Simulation summary

LDA gives TiCoNi2Ge2 (P4mm) (remark: doubtful: it includes the strain energy of another functional's geometry) a formation energy of -0.33 eV/atom.
r2SCAN gives PdNi2Si6 (I4/mmm) a formation energy of -0.27 eV/atom.
AM05 predicts that RbLiPtF6 (P-31c) has a formation energy of -2.20 eV/atom.
r2SCAN gives Cr2Co5Ni (I4/mmm) a formation energy of 0.24 eV/atom.
MACE-MPA-0 (machine-learned potential) gives Ge3SnSeTe3 (R3m) a formation energy of -0.19 eV/atom.
MS2 predicts that Nb2ReSe4Te2 (P3m1) (remark: doubtful: it includes the strain energy of another functional's geometry) has a formation energy of -0.53 eV/atom.
SevenNet-0 (machine-learned potential) gives Zr$_4$Ni intermetallic (No. 139) a formation energy of -0.13 eV/atom.
SevenNet-l3i5 (machine-learned potential) predicts that yttrium gallium aluminum nitride (YGa$_5$AlN$_7$) (No. 160) has a formation energy of -0.35 eV/atom.
PET-OMAD-S (machine-learned potential) gives ordered ScTe$_{0.5}$Se$_{0.5}$ (No. 123) a formation energy of -1.38 eV/atom.
vdW-DF-C09 gives cesium rubidium thallium iodide (Cs$_2$RbTl$_3$I$_6$) (No. 12) (remark: doubtful: it includes the strain energy of another functional's geometry) a formation energy of -1.48 eV/atom.
r2SCAN predicts that Mn2Pd8Ga (C2/m) (remark: not the ground state; doubtful: it includes the strain energy of another functional's geometry) has a formation energy of -0.39 eV/atom.
SevenNet-0 (machine-learned potential) gives MoCu$_3$RuNi$_3$ intermetallic (No. 8) a formation energy of 0.09 eV/atom.